At the DFT-HSE06 level, the ZnHgSeTe (11-20) surface (space group R3m) (t_film = 8.8 Å) shows a calculated band gap of 1.76 eV.

According to DFT-PBE, Mg3Zn2O5 (space group R-3m) has a calculated widest gap near the Fermi level of 2.438 eV and a calculated gap between filled and empty levels of 2.438 eV.

According to HSE06@PBE, the AlGa2Li3O6 (010) surface (space group C2/m) (t_film = 8.6 Å) has a calculated smallest direct gap of 4.358 eV.

According to DFT-HSE06, a (110)-oriented film of SnTiS4 (slab thickness of about 8 Å, indexed in the ordered cell, S atoms nearest the surface replaced with Se) has an ionization energy of 6.55 eV.